Calculated properties

- ordered In$_{0.75}$Ga$_{0.25}$Te$_{0.25}$Se$_{0.5}$S$_{0.25}$ [#8]: DFT (LDA) (remark: doubtful: it includes the strain energy of another functional's geometry) mixing energy relative to In$_{4}$TeSe$_{2}$S and Ga$_{4}$TeSe$_{2}$S in the Cm structure 24.32 meV/atom